Crystal	Symmetry	Functional	Bulk modulus K [GPa]
Ba4SrAu4	C2/m	DFT-r2SCAN	23